First-principles data

Formula & Space group & Theory & Result \\
\hline
MgSrLi₂F₆ & P1 & an optimally tuned hybrid (PBE-based) & tuned share of exact exchange at short range 46.6 %; spread of the Wannier function that it's tuned on 0.57 Å² \\
Ti3Os2Ir & P-3m1 & r2SCAN meta-GGA & formation energy -0.8 eV per atom \\